Calculated properties

compound	space group	theory	result
YLa2Sr2BaTe6	R-3m	r2SCAN+rVV10	net spin moment 0.0 μB per atom
La2Ga4O9	Pnma	r2SCANh	computed smallest direct gap 4.42 eV; theoretical density 6.01 g/cm³
Fe9O10	P-1	r2SCAN+U+rVV10	net spin moment 0.0 μB per atom
Gd2Ti2O7	Fd-3m	DFT-HSE06	net spin moment 0.0 μB per atom